With transition-state theory on r2SCAN+rVV10, we obtain for the reaction O-[C10H23Si]* + Hf(NMe2)4 → O-Hf(NMe2)3* + [C10H23Si]NMe2 (Hf(NMe2)4 = tetrakis(dimethylamido)hafnium) at a full inhibitor layer of (dimethylamino)dimethyl(octyl)silane (bound by SiMe2(nOct)(NMe2) + H* → SiC10H23* + C2H7N; 2.8 per nm²), less one molecule per cell, on non-crystalline SiO₂ with 4.1 surface OH groups per square nanometer (1.45 nm² supercell, gas pressure 10 Pa) (remark: not checked against measurements; a higher saddle may lie on the way; an unconfirmed saddle; one patch of a glass that a learned potential made; the reference layer relaxed to a lower form; the slab has a lower form; with estimated vibrations) a log10 of the prefactor of the reaction from the adsorbed state in s⁻¹ (250 °C) of 8.9 and a log10 of the rate constant of the reaction from the adsorbed state in s⁻¹ (250 °C) of -14.5.
Calculations on the reaction HfCl4 → HfCl3* + Cl* at a full inhibitor layer of isopropanol (bound by iPrOH → C3H7O* + ½ H2; 4.0 per nm²) on bare W(110) (1.48 nm² cell, gas at 10 Pa) with transition-state theory on r2SCAN+rVV10 (remark: not checked against measurements; from a constrained structure, not a true saddle; the inhibitors move aside, over an unknown barrier; the top may be a constrained point on the way into the layer; with estimated vibrations) yield a log10 of the prefactor of the reaction from the adsorbed state in s⁻¹ (250 °C) of 11.6.
With transition-state theory on r2SCAN+rVV10, we obtain for the reaction MoCl5 → MoCl4* + Cl* at a full inhibitor layer of butanethiol (bound by BuSH + OH* → C4H9S* + H2O; 3.8 per nm²), less one molecule per cell, on Ru(0001) surface covered by disordered RuO₂ with 3.8 OH/nm² (Ru native-oxide model) (1.57 nm² supercell, gas pressure 10 Pa) (remark: not checked against measurements; from a constrained structure, not a true saddle; its electronic state is in doubt; one patch of a glass that a learned potential made; the adsorbed precursor is ionized, so this holds only at about one per cell; the reference layer relaxed to a lower form; the top may be a constrained point on the way into the layer; with estimated vibrations) a log10 of the prefactor of the reaction from the adsorbed state in s⁻¹ (400 °C) of 12.2 and a log10 of the rate constant of the reaction from the adsorbed state in s⁻¹ (400 °C) of 10.3.
Calculations on the reaction [C6H5S]* + Ru(tmm)(CO)3 → [C6H5S]Ru(tmm)(CO)2* + CO (Ru(tmm)(CO)3 = tricarbonyl(trimethylenemethane)ruthenium) at a full inhibitor layer of benzenethiol (bound by PhSH → C6H5S* + ½ H2; 5.4 per nm²), less one molecule per cell, on bare Cu(111) surface (1.48 nm² supercell, gas pressure 10 Pa) with transition-state theory on r2SCAN+rVV10 (remark: not checked against measurements; a lower path may exist; from a constrained structure, not a true saddle; with estimated vibrations) yield a log10 of the prefactor of the reaction from the adsorbed state in s⁻¹ (250 °C) of 12.6 and a log10 of the rate constant of the reaction from the adsorbed state in s⁻¹ (250 °C) of -30.8.
With transition-state theory on r2SCAN+rVV10, we obtain for the reaction O-H* + WOCl4 → O-WOCl3* + HCl at a full inhibitor layer of aniline (bound by aniline + OH* → C6H6N* + H2O; 4.5 per nm²) on amorphous Al2O3 with 7.2 OH per nm² (1.11 nm² cell, gas at 10 Pa) (remark: not checked against measurements; from a constrained structure, not a true saddle; its electronic state is in doubt; one patch of a glass that a learned potential made; the slab has a lower form; with estimated vibrations) a log10 of the prefactor of the reaction from the adsorbed state in s⁻¹ (400 °C) of 12.3 and a log10 of the rate constant of the reaction from the adsorbed state in s⁻¹ (400 °C) of -17.2.
With transition-state theory on r2SCAN+rVV10, we obtain for the reaction NiCp2 → Ni(C5H5)* + C5H5* (NiCp2 = bis(cyclopentadienyl)nickel) at a full inhibitor layer of butanethiol (bound by BuSH → C4H9S* + ½ H2; 5.6 per nm²) on bare TiN(100) surface (1.78 nm² supercell, gas pressure 10 Pa) (remark: not checked against measurements; from a constrained structure, not a true saddle; the inhibitors move aside, over an unknown barrier; the reference layer relaxed to a lower form; with estimated vibrations) a log10 of the prefactor of the reaction from the adsorbed state in s⁻¹ (250 °C) of 12.9 and a log10 of the rate constant of the reaction from the adsorbed state in s⁻¹ (250 °C) of -52.2.
With transition-state theory on r2SCAN+rVV10, we obtain for the reaction RuCpEt(CO)2 → C9H9O2Ru* + H* (by C-H scission; RuCpEt(CO)2 = dicarbonyl(cyclopentadienyl)(ethyl)ruthenium) on wurtzite CoO(0001) with 5.7 bridging OH per nm² (a model of native cobalt oxide) (1.40 nm² supercell, gas pressure 10 Pa) (remark: this method missed its lab check on sticking probabilities; a lower path may exist; with estimated vibrations) a log10 of the prefactor of the reaction from the adsorbed state in s⁻¹ (250 °C) of 11.9 and a log10 of the rate constant of the reaction from the adsorbed state in s⁻¹ (250 °C) of 0.4.
With transition-state theory on r2SCAN+rVV10, we obtain for the reaction MoO2Cl2 → MoO2Cl* + Cl* at a full inhibitor layer of aniline (bound by aniline → C6H6N* + ½ H2; 3.9 per nm²), less one molecule per cell, on O-precovered Mo(110) (θ = 0.5 ML, threefold hollows, 2×1 structure) (1.82 nm² supercell, gas pressure 10 Pa) (remark: not checked against measurements; a higher saddle may lie on the way; the inhibitors move aside, over an unknown barrier; with estimated vibrations) a log10 of the prefactor of the reaction from the adsorbed state in s⁻¹ (400 °C) of 13.2 and a log10 of the rate constant of the reaction from the adsorbed state in s⁻¹ (400 °C) of 0.7.